Simulation summary

TaRhIr2 in P4/mmm by PET-OMAD-S (machine-learned potential) => average volume per atom 14.5 Å^3/atom